Calculated properties

WMo2ReS8 in Pmm2 (+1.5% uniaxial strain along [001]) was studied in DFT (r2SCAN), where its N(E) within ~0.4 eV of E_F equals 0.221 states/eV per atom.
Within WC, ScTa3Fe8 in P3m1 (spins ferromagnetic) is found to have a N(E) within ~0.4 eV of E_F of 1.078 states/eV per atom, a spin polarisation of the electronic states near the Fermi level of -6.15 % and a largest single-site spin moment (m_max) of 1.747 μB.
Mn2CoNi in Pmmm (at 4 GPa) was studied in DFT-PBEsol, where its N(E) within ~0.4 eV of E_F equals 1.246 states/eV per atom and its largest single-site spin moment (m_max) equals 2.106 μB.
indium monoantimonide in Pmmn was studied in DFT-PBE, where its N(E) within ~0.4 eV of E_F equals 0.565 states/eV per atom.
Within DFT-PBE, Zr2SiN4 in Imma (on the lattice of Ge2SiN4) is found to have a N(E) within ~0.4 eV of E_F of 0.044 states/eV per atom.
Within WC, W3Mo5N8 in P-3m1 (-3% biaxial strain in the (0001) plane) is found to have a N(E) within ~0.4 eV of E_F of 0.383 states/eV per atom.
cubic SrVO3 (spins alternating (111) planes) was studied in DFT-PBE, where its N(E) within ~0.4 eV of E_F equals 0.344 states/eV per atom and its energy difference E − E_FM (reference initialized as FM) equals -8.38 meV per V atom.
elemental iron in I4/mmm was studied in WC, where its N(E) within ~0.4 eV of E_F equals 1.236 states/eV per atom and its largest single-site spin moment (m_max) equals 1.429 μB. As measured, Fe (γ, Fm-3m) has an ordered moment of 0.7 μB (for Fe, neutron diffraction).
Within TPSS, HfPt6Si6 in P6/mmm (remark: doubtful) is found to have a N(E) within ~0.4 eV of E_F of 0.457 states/eV per atom.
SnGeSe4 in P21/c (+1.6% uniaxial strain along [010], other dimensions held) was studied in PW91 (remark: doubtful), where its N(E) within ~0.4 eV of E_F equals 0.200 states/eV per atom.
Within DFT-PBE, Nb2RuIrO8 in Cmmm (+3% uniaxial strain along [010], other dimensions held) is found to have a N(E) within ~0.4 eV of E_F of 0.481 states/eV per atom, a spin polarisation of the electronic states near the Fermi level of -27.73 %, a largest single-site spin moment (m_max) of 0.735 μB, a strain energy of 12.44 meV atom⁻¹ and a σ_uniaxial (tensile > 0) of 11.45 GPa.
Within DFT-PBE, MnPt6Ni5 in P4/mmm (+1% biaxial strain in the (001) plane) is found to have a N(E) within ~0.4 eV of E_F of 1.363 states/eV per atom, a spin polarisation of the electronic states near the Fermi level of -36.19 %, a largest single-site spin moment (m_max) of 3.705 μB and a mean in-plane normal stress in the tension-positive convention of 2.067 GPa.
VW2NbS8 in Pmm2 (-1% uniaxial strain along [100]) was studied in DFT-PBE, where its N(E) within ~0.4 eV of E_F equals 0.300 states/eV per atom and its spin polarisation of the electronic states near the Fermi level equals -13.71 %.
Na2OsSe4 in P-62m was studied in AM05, where its N(E) within ~0.4 eV of E_F equals 0.651 states/eV per atom.
Within DFT-PBE, Ta5MoN6 in P-6m2 (+1.2% biaxial strain in the (0001) plane) is found to have a N(E) within ~0.4 eV of E_F of 0.174 states/eV per atom.
Within DFT-PBEsol, an isolated sheet of NaF2 is found to have a N(E) within ~0.4 eV of E_F of 0.207 states/eV per atom.